Calculated properties

| Formula | Symmetry | Case | Theory | Mean density of states in a window of roughly ±0.4 eV centred on EF [states/eV per atom] |
|---|---|---|---|---|
| MoW₂Si₅C₈ | #160 | Ge_C (site 1 of 8), 12.5% Ge doping | DFT-PBEsol | 0.393 |
| Si8C6SnGe | Pm | - | DFT-r2SCAN | 0.137 |
| Y₅SiSe₅ | #2 | V_Y[0] (site 3 of 3), periodic cell with 33 atoms | DFT (LDA) | 0.161 |
| AgAuZrMg | #216 | - | DFT-r2SCAN | 0.454 |
| dizirconium carbide | #164 | V_Zr[0], periodic cell with 27 atoms | TM | 0.813 |
| Y5Ir2Ga | Fmmm | Hg substituting for Ga, 1 in 4 | HISS | 0.712 |
| Sc5Co2Au | Fmmm | neutral Co-on-Au antisite, 32-atom cell | DFT-PBEsol | 1.010 |
| Nb₂Ti₃C₂N₃ | #139 | - | DFT-HSE06 | 0.311 |